Relaxed structures from a DFT study of Si substituting for Ru at the coincidence interface of RuAl(110) with Ti(0001)

They can include metastable forms and reference structures, such as a clean host or a free molecule. Learned potentials proposed many of the starting structures, and made any amorphous part.

A periodic cell (Al60Ru59SiTi72), relaxed in r2SCAN with the first 38 atoms held:
192
Lattice="8.9482 4.2182 0 -2.9827 12.6547 0 -0.1492 -0.9537 22.2344" pbc="T T T"
Ti 2.856 1.254 19.24
Ti 2.778 13.701 19.25
Ti -0.05 1.439 19.283
Ti -1.22 3.969 19.327
Ti 4.975 8.47 19.323
Ti 6.72 10.925 19.283
Ti 3.974 11.203 19.319
Ti 5.659 13.474 19.33
Ti 6.041 5.853 19.366
Ti 3.259 6.085 19.406
Ti 0.498 6.358 19.377
Ti 2.273 8.807 19.404
Ti -0.477 9.043 19.405
Ti 7.348 3.346 19.546
Ti 4.458 3.516 19.536
Ti 1.592 3.727 19.467
Ti 1.17 11.446 19.471
Ti -1.696 11.624 19.53
Ru 5.856 7.551 21.419
Ru 5.816 11.782 21.43
Ru -0.094 3.385 21.458
Ru 2.894 3.369 21.535
Ru -0.136 7.584 21.454
Ru 2.866 7.565 21.456
Ru -0.166 11.747 21.544
Ru 2.815 11.728 21.479
Ru -0.139 -0.886 21.566
Ru 5.859 3.344 21.566
Al 1.38 1.241 21.705
Al 4.337 1.221 21.696
Al -1.605 5.46 21.748
Al 4.301 13.88 21.736
Al 4.407 5.44 21.793
Al 7.379 5.45 21.752
Al 1.424 5.458 21.792
Al -1.681 9.682 21.786
Al 1.304 9.677 21.804
Al 4.324 9.673 21.759
Ru 0.038 2.192 1.523
Ru 3.006 2.183 1.507
Al 1.526 4.296 1.513
Al 4.51 4.289 1.539
Ru 0.028 6.403 1.535
Ru 6.013 6.408 1.548
Al -1.484 8.508 1.5
Al 1.512 8.512 1.507
Al 4.509 8.516 1.495
Al 7.493 8.516 1.493
Ru 3 10.619 1.549
Ru 5.989 10.62 1.525
Al -1.481 12.73 1.541
Al 1.505 12.726 1.519
Al 4.484 12.724 1.497
Ru 2.992 14.828 1.517
Ru 5.962 14.83 1.542
Al 7.479 4.292 1.55
Ru 3.03 6.404 1.555
Ru -0.003 10.617 1.561
Ru 0.02 0.068 3.64
Al 1.519 2.182 3.65
Ru 0.031 4.293 3.617
Ru 3.016 4.288 3.628
Ru 5.991 4.292 3.643
Al -1.468 6.4 3.649
Al 1.538 6.402 3.642
Ru 0.017 8.506 3.618
Ru 3.013 8.512 3.616
Ru 5.997 8.51 3.616
Ru 0.015 12.727 3.627
Ru 3.004 12.725 3.624
Ru 5.983 12.728 3.62
Al 4.498 2.18 3.651
Al 4.512 6.403 3.676
Al 7.493 6.401 3.666
Al -1.485 10.614 3.679
Al 1.496 10.616 3.659
Al 4.502 10.617 3.652
Al 4.485 14.835 3.668
Al 1.537 4.288 5.725
Al 4.508 4.299 5.75
Ru 0.07 6.405 5.715
Al -1.476 8.502 5.743
Al 1.522 8.518 5.729
Al 4.506 8.517 5.737
Al 7.493 8.518 5.724
Ru 2.984 10.621 5.732
Ru 5.991 10.619 5.75
Al -1.482 12.719 5.739
Al 1.498 12.727 5.72
Al 4.506 12.721 5.739
Ru 0.029 2.183 5.762
Ru 3.008 2.183 5.756
Al 7.476 4.29 5.753
Ru 3.015 6.41 5.772
Ru 5.998 6.425 5.779
Ru 0.013 10.609 5.778
Ru 3.004 14.835 5.771
Ru 5.982 14.811 5.791
Al -1.352 6.402 7.719
Al 1.523 2.175 7.845
Ru 0.058 4.293 7.844
Al 4.419 10.615 7.777
Ru 2.989 12.722 7.833
Ru 0.009 0.054 7.882
Al 4.483 2.191 7.852
Ru 3.019 4.311 7.88
Ru 5.992 4.299 7.897
Al 1.526 6.408 7.889
Al 4.514 6.419 7.875
Al 7.485 6.405 7.854
Ru 0.032 8.511 7.873
Ru 3.009 8.514 7.871
Ru 6.02 8.604 7.91
Al -1.489 10.6 7.897
Al 1.512 10.615 7.88
Ru 0.005 12.713 7.851
Al 4.501 14.819 7.881
Ru 5.992 12.623 7.964
Al 7.614 8.405 9.845
Al 4.506 8.468 9.846
Si 6.151 10.653 9.84
Al 1.473 12.772 9.838
Al 1.55 4.295 9.9
Al 4.499 4.319 9.933
Al 7.469 4.286 9.933
Al 1.509 8.486 9.903
Al -1.374 8.628 9.906
Al -1.509 12.707 9.885
Al 4.352 12.771 9.856
Ru 0.056 2.151 10.061
Ru 2.983 2.185 10.063
Ru 6.018 6.455 10.084
Ru 2.956 14.854 10.079
Ru -0.102 6.38 10.152
Ru 3.003 6.43 10.155
Ru 3.016 10.591 10.174
Ru 0.071 10.681 10.206
Ru 5.953 14.767 10.164
Ti 4.392 2.043 12.09
Ti 1.507 2.196 12.097
Ti 7.561 6.585 12.105
Ti 6.357 9.201 12.149
Ti 4.287 14.484 12.139
Ti 4.708 6.783 12.161
Ti 3.557 9.354 12.247
Ti 5.42 11.886 12.212
Ti 2.643 12.13 12.216
Ti 0.196 4.71 12.3
Ti 1.9 6.992 12.337
Ti -0.793 7.321 12.323
Ti 0.918 9.77 12.337
Ti -1.84 10.02 12.305
Ti -0.151 12.361 12.276
Ti -0.047 -0.106 12.36
Ti 5.993 4.304 12.393
Ti 3.087 4.51 12.379
Ti 2.884 1.308 14.519
Ti 0.036 1.54 14.53
Ti 6.667 10.825 14.526
Ti 3.887 11.093 14.521
Ti 5.538 13.46 14.528
Ti 2.736 13.726 14.493
Ti 7.386 3.377 14.639
Ti 1.67 3.824 14.627
Ti -1.178 4.05 14.568
Ti 6.168 5.955 14.568
Ti 3.369 6.169 14.612
Ti 5.009 8.494 14.569
Ti -0.594 8.971 14.615
Ti 1.092 11.359 14.623
Ti -1.7 11.605 14.64
Ti 4.522 3.603 14.654
Ti 0.55 6.36 14.66
Ti 2.193 8.705 14.653
Ti 4.332 1.96 16.977
Ti 1.47 2.181 16.988
Ti 7.581 6.62 16.992
Ti 4.795 6.872 17.016
Ti -0.798 7.384 17.008
Ti 6.472 9.259 17.003
Ti 3.675 9.512 16.999
Ti 0.879 9.74 17.047
Ti -1.923 9.957 17.038
Ti 5.333 11.847 16.963
Ti 2.521 12.056 17.006
Ti 4.201 14.398 17
Ti -0.137 -0.186 17.098
Ti 5.974 4.259 17.118
Ti 3.143 4.499 17.118
Ti 0.332 4.752 17.083
Ti 2.004 7.128 17.071
Ti -0.294 12.259 17.068

A periodic cell (Al60Ru59SiTi72), relaxed in r2SCAN with the first 38 atoms held:
192
Lattice="8.9482 4.2182 0 -2.9827 12.6547 0 -0.1492 -0.9537 22.2344" pbc="T T T"
Ti 2.856 1.254 19.24
Ti 2.778 13.701 19.25
Ti -0.05 1.439 19.283
Ti -1.22 3.969 19.327
Ti 4.975 8.47 19.323
Ti 6.72 10.925 19.283
Ti 3.974 11.203 19.319
Ti 5.659 13.474 19.33
Ti 6.041 5.853 19.366
Ti 3.259 6.085 19.406
Ti 0.498 6.358 19.377
Ti 2.273 8.807 19.404
Ti -0.477 9.043 19.405
Ti 7.348 3.346 19.546
Ti 4.458 3.516 19.536
Ti 1.592 3.727 19.467
Ti 1.17 11.446 19.471
Ti -1.696 11.624 19.53
Ru 5.856 7.551 21.419
Ru 5.816 11.782 21.43
Ru -0.094 3.385 21.458
Ru 2.894 3.369 21.535
Ru -0.136 7.584 21.454
Ru 2.866 7.565 21.456
Ru -0.166 11.747 21.544
Ru 2.815 11.728 21.479
Ru -0.139 -0.886 21.566
Ru 5.859 3.344 21.566
Al 1.38 1.241 21.705
Al 4.337 1.221 21.696
Al -1.605 5.46 21.748
Al 4.301 13.88 21.736
Al 4.407 5.44 21.793
Al 7.379 5.45 21.752
Al 1.424 5.458 21.792
Al -1.681 9.682 21.786
Al 1.304 9.677 21.804
Al 4.324 9.673 21.759
Ru 0.039 2.19 1.522
Ru 3.006 2.18 1.506
Al 1.525 4.294 1.514
Al 4.506 4.287 1.539
Al 7.484 4.288 1.548
Ru 0.027 6.4 1.532
Ru 6.016 6.405 1.544
Al -1.48 8.507 1.5
Al 1.511 8.509 1.505
Al 4.506 8.513 1.496
Al 7.496 8.515 1.493
Ru 2.997 10.616 1.548
Ru 5.988 10.618 1.528
Al -1.478 12.728 1.545
Al 1.501 12.724 1.518
Al 4.482 12.722 1.496
Ru 2.991 14.825 1.517
Ru 5.963 14.827 1.543
Ru 3.026 6.402 1.554
Ru 0.001 10.615 1.564
Ru 0.022 0.069 3.643
Ru 0.033 4.285 3.62
Ru 3.01 4.284 3.63
Ru 5.994 4.281 3.634
Al -1.46 6.398 3.648
Al 1.517 6.398 3.649
Al 4.524 6.398 3.648
Ru 0.023 8.508 3.62
Ru 3.007 8.506 3.617
Ru 6 8.511 3.61
Al 4.481 10.614 3.646
Ru 0.019 12.717 3.636
Ru 2.997 12.722 3.62
Ru 5.984 12.72 3.614
Al 1.523 2.176 3.654
Al 4.49 2.175 3.65
Al 7.497 6.397 3.662
Al -1.482 10.611 3.681
Al 1.51 10.61 3.682
Al 4.49 14.83 3.663
Al 1.525 4.291 5.745
Al 4.511 4.282 5.74
Ru 0.038 6.399 5.748
Ru 3.04 6.396 5.721
Al -1.459 8.498 5.731
Al 1.516 8.503 5.744
Al 4.503 8.505 5.72
Al 7.5 8.512 5.725
Ru 5.963 10.618 5.717
Al -1.477 12.719 5.745
Al 1.501 12.713 5.73
Al 4.488 12.726 5.717
Ru 0.032 2.197 5.771
Ru 3.006 2.177 5.765
Al 7.479 4.288 5.752
Ru 6 6.4 5.756
Ru 0.019 10.588 5.795
Ru 3.005 10.608 5.783
Ru 3.002 14.829 5.761
Ru 5.985 14.827 5.779
Al -1.536 6.392 7.721
Al 1.618 6.401 7.755
Al 7.494 6.393 7.846
Ru 6.009 8.499 7.833
Ru 2.996 12.701 7.837
Ru 5.988 12.723 7.843
Ru 0.012 0.062 7.884
Al 1.509 2.184 7.851
Al 4.496 2.164 7.854
Ru 3.03 4.29 7.88
Ru 5.981 4.286 7.891
Ru 0.055 4.381 7.935
Al 4.503 6.396 7.856
Ru 3.021 8.506 7.872
Al -1.463 10.6 7.896
Al 1.503 10.589 7.907
Al 4.531 10.606 7.89
Ru 0.006 12.703 7.863
Al 4.479 14.832 7.872
Ru 0.03 8.411 7.962
Al 7.464 8.38 9.839
Al 4.574 8.513 9.843
Al 1.471 12.701 9.85
Al 4.47 12.734 9.828
Al 1.628 4.206 9.899
Al 7.449 4.288 9.931
Si 0.018 6.432 9.863
Al -1.566 8.606 9.882
Al 1.609 8.598 9.917
Al -1.509 12.716 9.89
Al 4.495 4.27 9.953
Ru 2.999 2.127 10.06
Ru 0.026 2.196 10.064
Ru 2.959 6.431 10.133
Ru 5.976 6.393 10.078
Ru 2.964 14.796 10.084
Ru 5.933 14.84 10.143
Ru 0.008 10.585 10.212
Ru 3.092 10.641 10.181
Ru 6.267 10.575 10.164
Ti 4.4 2.028 12.095
Ti 1.487 2.225 12.086
Ti 7.555 6.586 12.119
Ti 4.663 6.725 12.141
Ti 4.291 14.493 12.14
Ti 0.151 4.804 12.181
Ti 6.306 9.113 12.25
Ti 5.424 11.859 12.233
Ti 2.668 12.143 12.238
Ti 1.88 7.032 12.276
Ti -0.8 7.427 12.318
Ti 3.597 9.387 12.259
Ti -1.844 10.05 12.292
Ti -0.163 12.378 12.296
Ti -0.044 -0.09 12.359
Ti 5.98 4.294 12.394
Ti 3.063 4.491 12.396
Ti 0.93 9.793 12.351
Ti 2.874 1.336 14.512
Ti 0.04 1.525 14.545
Ti 5.547 13.464 14.524
Ti 2.741 13.737 14.51
Ti 7.389 3.386 14.642
Ti 1.631 3.837 14.599
Ti -1.134 4.059 14.572
Ti 6.163 5.969 14.551
Ti 3.353 6.17 14.616
Ti 0.534 6.367 14.591
Ti 4.992 8.464 14.611
Ti 2.192 8.711 14.642
Ti -0.591 8.998 14.618
Ti 6.686 10.845 14.556
Ti 3.894 11.087 14.557
Ti 1.102 11.387 14.628
Ti -1.703 11.608 14.648
Ti 4.519 3.611 14.659
Ti 4.333 1.964 16.979
Ti 1.464 2.193 16.988
Ti 7.575 6.624 16.988
Ti 4.789 6.86 17.02
Ti -0.784 7.388 17.015
Ti 6.47 9.258 17.019
Ti 3.674 9.51 17.002
Ti -1.922 9.959 17.043
Ti 5.336 11.851 16.972
Ti 2.523 12.062 17.015
Ti 4.205 14.402 17
Ti -0.135 -0.182 17.103
Ti 5.976 4.262 17.114
Ti 3.138 4.498 17.12
Ti 0.333 4.77 17.062
Ti 1.997 7.13 17.053
Ti 0.885 9.755 17.052
Ti -0.296 12.266 17.068

A periodic cell (Al60Ru59SiTi72), relaxed in r2SCAN with the first 38 atoms held:
192
Lattice="8.9482 4.2182 0 -2.9827 12.6547 0 -0.1492 -0.9537 22.2344" pbc="T T T"
Ti 2.856 1.254 19.24
Ti 2.778 13.701 19.25
Ti -0.05 1.439 19.283
Ti -1.22 3.969 19.327
Ti 4.975 8.47 19.323
Ti 6.72 10.925 19.283
Ti 3.974 11.203 19.319
Ti 5.659 13.474 19.33
Ti 6.041 5.853 19.366
Ti 3.259 6.085 19.406
Ti 0.498 6.358 19.377
Ti 2.273 8.807 19.404
Ti -0.477 9.043 19.405
Ti 7.348 3.346 19.546
Ti 4.458 3.516 19.536
Ti 1.592 3.727 19.467
Ti 1.17 11.446 19.471
Ti -1.696 11.624 19.53
Ru 5.856 7.551 21.419
Ru 5.816 11.782 21.43
Ru -0.094 3.385 21.458
Ru 2.894 3.369 21.535
Ru -0.136 7.584 21.454
Ru 2.866 7.565 21.456
Ru -0.166 11.747 21.544
Ru 2.815 11.728 21.479
Ru -0.139 -0.886 21.566
Ru 5.859 3.344 21.566
Al 1.38 1.241 21.705
Al 4.337 1.221 21.696
Al -1.605 5.46 21.748
Al 4.301 13.88 21.736
Al 4.407 5.44 21.793
Al 7.379 5.45 21.752
Al 1.424 5.458 21.792
Al -1.681 9.682 21.786
Al 1.304 9.677 21.804
Al 4.324 9.673 21.759
Ru 0.034 2.194 1.524
Ru 3.003 2.184 1.506
Al 1.524 4.295 1.515
Al 4.502 4.29 1.542
Al 7.473 4.292 1.548
Ru 0.027 6.401 1.536
Ru 6.008 6.408 1.55
Al -1.487 8.507 1.5
Al 1.509 8.511 1.505
Al 4.5 8.513 1.497
Al 7.489 8.516 1.493
Ru 2.997 10.617 1.544
Ru 5.987 10.617 1.527
Al -1.482 12.731 1.541
Al 1.501 12.725 1.518
Al 4.476 12.722 1.496
Ru 2.986 14.83 1.515
Ru 5.955 14.829 1.536
Ru 3.021 6.402 1.562
Ru -0.005 10.615 1.557
Ru 0.009 0.074 3.633
Ru 0.028 4.289 3.618
Ru 3.004 4.293 3.636
Ru 5.983 4.286 3.643
Al -1.455 6.396 3.645
Ru 0.014 8.505 3.618
Ru 2.999 8.503 3.619
Ru 5.988 8.51 3.613
Al -1.507 10.613 3.649
Ru 0.012 12.724 3.628
Ru 2.994 12.726 3.623
Ru 5.972 12.719 3.614
Al 1.518 2.181 3.651
Al 4.486 2.181 3.652
Al 1.511 6.4 3.677
Al 4.502 6.4 3.679
Al 7.482 6.4 3.666
Al 1.503 10.613 3.655
Al 4.487 10.612 3.65
Al 4.476 14.832 3.663
Al 1.522 4.298 5.737
Al -1.482 8.505 5.729
Al 1.507 8.512 5.744
Al 4.481 8.514 5.728
Al 7.491 8.506 5.715
Ru -0.025 10.613 5.723
Ru 2.99 10.614 5.746
Ru 6.012 10.614 5.72
Al -1.495 12.729 5.729
Al 1.498 12.72 5.732
Al 4.481 12.719 5.734
Ru 0.021 2.183 5.759
Ru 2.999 2.183 5.763
Al 4.496 4.292 5.752
Al 7.466 4.284 5.754
Ru 0.022 6.406 5.782
Ru 3.002 6.423 5.79
Ru 5.984 6.402 5.773
Ru 2.991 14.816 5.772
Ru 5.97 14.828 5.767
Al 1.401 10.613 7.742
Al 4.566 10.617 7.732
Al 1.502 2.189 7.85
Ru 5.989 8.503 7.827
Ru -0.016 12.722 7.848
Ru 0.013 0.053 7.882
Al 4.49 2.174 7.855
Ru 0.031 4.305 7.851
Ru 3.012 4.304 7.883
Ru 5.982 4.283 7.898
Al -1.493 6.398 7.889
Al 1.526 6.415 7.902
Al 4.481 6.406 7.882
Al 7.491 6.388 7.855
Ru 0.002 8.501 7.883
Al -1.482 10.606 7.882
Ru 2.97 12.636 7.909
Ru 5.973 12.723 7.863
Al 4.475 14.823 7.867
Ru 2.989 8.605 7.956
Al 7.497 8.464 9.834
Si 2.967 10.557 9.829
Al 1.385 12.812 9.848
Al 4.488 12.799 9.839
Al 1.549 4.303 9.885
Al 4.505 4.293 9.934
Al 7.483 4.262 9.931
Al 1.413 8.384 9.916
Al 4.613 8.404 9.852
Al -1.507 8.484 9.895
Al -1.501 12.729 9.906
Ru 0.037 2.191 10.069
Ru 2.976 2.214 10.064
Ru 6.036 6.38 10.086
Ru 2.977 14.795 10.083
Ru 6.002 14.808 10.148
Ru -0.066 6.322 10.197
Ru 3.024 6.451 10.172
Ru 0.12 10.616 10.162
Ru 5.8 10.604 10.153
Ti 4.42 2.016 12.094
Ti 1.514 2.206 12.092
Ti 7.579 6.578 12.113
Ti 2.693 12.072 12.139
Ti 4.327 14.468 12.149
Ti 4.736 6.75 12.191
Ti 6.361 9.192 12.222
Ti 3.648 9.349 12.238
Ti 5.527 11.972 12.239
Ti 0.222 4.73 12.277
Ti 1.941 7.024 12.345
Ti 0.974 9.78 12.309
Ti -1.768 10.076 12.267
Ti -0.121 12.393 12.296
Ti -0.028 -0.098 12.374
Ti 6.014 4.281 12.389
Ti 3.11 4.508 12.38
Ti -0.774 7.317 12.352
Ti 2.897 1.327 14.521
Ti 0.066 1.54 14.543
Ti 3.912 11.082 14.464
Ti 5.607 13.504 14.543
Ti 2.772 13.69 14.46
Ti 7.397 3.375 14.647
Ti 4.55 3.601 14.648
Ti 1.687 3.83 14.626
Ti -1.135 4.047 14.58
Ti 6.196 5.945 14.571
Ti 3.391 6.164 14.627
Ti 5.021 8.474 14.598
Ti 2.229 8.727 14.632
Ti -0.564 8.985 14.598
Ti 6.702 10.836 14.601
Ti 1.145 11.387 14.58
Ti -1.662 11.605 14.641
Ti 0.579 6.369 14.661
Ti 4.349 1.959 16.972
Ti 1.478 2.186 16.992
Ti 7.593 6.618 16.992
Ti 4.806 6.869 17.029
Ti -0.779 7.397 17.021
Ti 6.485 9.253 17.024
Ti 3.692 9.521 16.992
Ti 0.887 9.749 17.035
Ti -1.907 9.953 17.041
Ti 5.333 11.849 16.965
Ti 2.534 12.054 16.991
Ti 4.211 14.401 17.003
Ti -0.123 -0.188 17.097
Ti 5.983 4.26 17.121
Ti 3.152 4.496 17.12
Ti 0.343 4.762 17.081
Ti 2.02 7.137 17.07
Ti -0.279 12.263 17.065

A periodic cell (Al60Ru59SiTi72), relaxed in r2SCAN with the first 38 atoms held:
192
Lattice="8.9482 4.2182 0 -2.9827 12.6547 0 -0.1492 -0.9537 22.2344" pbc="T T T"
Ti 2.856 1.254 19.24
Ti 2.778 13.701 19.25
Ti -0.05 1.439 19.283
Ti -1.22 3.969 19.327
Ti 4.975 8.47 19.323
Ti 6.72 10.925 19.283
Ti 3.974 11.203 19.319
Ti 5.659 13.474 19.33
Ti 6.041 5.853 19.366
Ti 3.259 6.085 19.406
Ti 0.498 6.358 19.377
Ti 2.273 8.807 19.404
Ti -0.477 9.043 19.405
Ti 7.348 3.346 19.546
Ti 4.458 3.516 19.536
Ti 1.592 3.727 19.467
Ti 1.17 11.446 19.471
Ti -1.696 11.624 19.53
Ru 5.856 7.551 21.419
Ru 5.816 11.782 21.43
Ru -0.094 3.385 21.458
Ru 2.894 3.369 21.535
Ru -0.136 7.584 21.454
Ru 2.866 7.565 21.456
Ru -0.166 11.747 21.544
Ru 2.815 11.728 21.479
Ru -0.139 -0.886 21.566
Ru 5.859 3.344 21.566
Al 1.38 1.241 21.705
Al 4.337 1.221 21.696
Al -1.605 5.46 21.748
Al 4.301 13.88 21.736
Al 4.407 5.44 21.793
Al 7.379 5.45 21.752
Al 1.424 5.458 21.792
Al -1.681 9.682 21.786
Al 1.304 9.677 21.804
Al 4.324 9.673 21.759
Ru 0.044 2.195 1.517
Ru 3.009 2.184 1.505
Al 1.53 4.299 1.515
Al 4.506 4.292 1.54
Al 7.48 4.293 1.547
Ru 0.028 6.406 1.534
Ru 6.015 6.411 1.542
Al -1.482 8.511 1.496
Al 1.517 8.515 1.505
Al 4.507 8.516 1.495
Al 7.498 8.519 1.492
Ru 5.988 10.622 1.527
Al -1.474 12.732 1.541
Al 1.507 12.727 1.521
Al 4.481 12.726 1.497
Ru 2.992 14.83 1.516
Ru 5.964 14.831 1.543
Ru 3.026 6.407 1.552
Ru 0.003 10.62 1.564
Ru 3.003 10.622 1.552
Ru 0.026 0.071 3.633
Al 1.528 2.186 3.649
Ru 0.038 4.299 3.618
Ru 3.015 4.291 3.635
Ru 5.991 4.291 3.637
Al -1.476 6.406 3.643
Al 4.511 6.407 3.65
Al 7.511 6.405 3.639
Ru 0.022 8.513 3.612
Ru 3.016 8.52 3.616
Ru 6.002 8.518 3.608
Ru 0.024 12.731 3.635
Ru 3.006 12.726 3.627
Ru 5.982 12.73 3.615
Al 4.498 2.183 3.653
Al 1.526 6.408 3.651
Al -1.476 10.62 3.676
Al 1.513 10.621 3.68
Al 4.503 10.621 3.673
Al 4.486 14.837 3.664
Al 1.537 4.306 5.744
Al 7.487 4.291 5.744
Ru 0.006 6.409 5.721
Ru 3.022 6.412 5.745
Ru 6.024 6.404 5.713
Al -1.465 8.522 5.721
Al 1.521 8.515 5.72
Al 4.524 8.517 5.723
Al 7.493 8.516 5.72
Al -1.475 12.736 5.738
Al 1.513 12.731 5.73
Al 4.499 12.727 5.729
Ru 0.037 2.194 5.752
Ru 3.013 2.208 5.771
Al 4.501 4.301 5.762
Ru 0.024 10.623 5.782
Ru 3.014 10.606 5.785
Ru 6.002 10.628 5.775
Ru 3.006 14.845 5.771
Ru 5.988 14.837 5.771
Al 1.458 6.423 7.732
Al 4.601 6.421 7.74
Al 1.521 2.199 7.841
Al 7.489 6.408 7.83
Ru 3 12.728 7.843
Ru 0.007 0.072 7.877
Al 4.482 2.206 7.858
Ru 0.047 4.308 7.855
Ru 5.998 4.299 7.899
Al -1.423 6.414 7.893
Ru 0.042 8.524 7.859
Ru 3.036 8.451 7.89
Ru 6.023 8.523 7.861
Al -1.478 10.625 7.895
Al 1.53 10.625 7.888
Al 4.513 10.616 7.892
Ru 0.004 12.734 7.851
Ru 6.009 12.723 7.853
Al 4.503 14.83 7.875
Ru 3.027 4.418 7.992
Al 1.551 8.623 9.85
Al 1.459 12.748 9.832
Al 4.478 12.715 9.834
Al 1.452 4.189 9.904
Al 7.455 4.255 9.949
Si 3.026 6.384 9.873
Al -1.432 8.515 9.877
Al 7.564 8.531 9.867
Al 4.581 8.58 9.875
Al -1.525 12.738 9.88
Al 4.587 4.212 9.96
Ru -0.014 2.162 10.05
Ru 2.973 2.192 10.061
Ru 5.954 6.443 10.062
Ru 2.986 14.77 10.081
Ru 0.302 6.464 10.168
Ru 3.031 10.63 10.18
Ru 6.087 10.623 10.179
Ru 0.011 10.671 10.197
Ru 5.97 14.786 10.159
Ti 4.383 2.043 12.087
Ti 1.477 2.178 12.097
Ti 7.507 6.546 12.058
Ti 4.624 6.779 12.118
Ti 6.306 9.104 12.236
Ti 2.618 12.144 12.23
Ti 4.282 14.491 12.159
Ti 3.027 4.51 12.325
Ti 1.892 7.019 12.261
Ti -0.844 7.214 12.313
Ti 3.632 9.505 12.302
Ti 0.899 9.701 12.284
Ti -1.845 10.012 12.287
Ti 5.407 11.865 12.265
Ti -0.165 12.337 12.259
Ti -0.057 -0.117 12.354
Ti 5.958 4.305 12.407
Ti 0.178 4.668 12.351
Ti 2.876 1.276 14.511
Ti 0.024 1.525 14.522
Ti 5.542 13.462 14.548
Ti 2.716 13.725 14.507
Ti 7.375 3.38 14.645
Ti 4.491 3.596 14.636
Ti 1.679 3.798 14.636
Ti -1.168 4.022 14.615
Ti 6.146 5.961 14.558
Ti 3.34 6.136 14.591
Ti 0.543 6.347 14.63
Ti 4.979 8.459 14.623
Ti 2.19 8.687 14.623
Ti -0.603 8.932 14.578
Ti 6.66 10.799 14.576
Ti 3.873 11.116 14.594
Ti 1.083 11.318 14.591
Ti -1.712 11.585 14.635
Ti 4.322 1.967 16.977
Ti 1.458 2.172 16.987
Ti 7.574 6.607 16.988
Ti 4.785 6.855 17.011
Ti -0.793 7.382 17.016
Ti 6.465 9.25 17.025
Ti 3.665 9.509 17.016
Ti 0.877 9.735 17.034
Ti -1.918 9.95 17.038
Ti 5.332 11.85 16.981
Ti 2.502 12.06 17.012
Ti 4.198 14.391 16.998
Ti -0.136 -0.191 17.095
Ti 5.968 4.253 17.116
Ti 3.14 4.501 17.113
Ti 0.329 4.753 17.087
Ti 2.007 7.124 17.051
Ti -0.294 12.253 17.064
